Computed values

## amorphous-phase GeS2, reaction Ge-S + HF → Ge-F + H-S of one molecule with one Ge-S bond, single site picked for low TS energy, d(Ge–S) = 2.25 Å, attacked Ge coordination 4 S, leaving S coordination 2 Ge, ∠Ge–S–Ge = 104°, results for the product
r2SCAN+rVV10 results
remark: a learned potential made the glass; other bonds change too
distance of the departing sulfur atom from the attacked germanium atom: 3.78 Å
interatomic distance from the attacked Ge center to the F of the reacting molecule: 1.79 Å
separation of the migrating hydrogen from the molecule-derived fluorine: 1.62 Å
S···H distance (leaving atom to transferred atom): 1.37 Å